- the gas-phase reaction RhCp(CO)2 → RhCp(CO) + CO: a collision-limit estimate on CCSD(T)//PBE0-D3(BJ) (remark: not checked against measurements; a ground state's spin is unsure) log10 k∞ (s⁻¹), upper bound, 200 °C -7.0, log10 k∞ (s⁻¹), upper bound, 300 °C -2.6, log10 k∞ (s⁻¹), upper bound, 400 °C 0.4